Simulation summary

HfCpCl2 adsorbed on Si-terminated HfSi(210) (axes b < c < a) by r2SCAN+rVV10//rev-vdW-DF2 (remark: the same calculation in rev-vdW-DF2 missed its lab check) → E_f (vs. Hf(s), CH4(g), HCl(g), H2(g)) -0.21 eV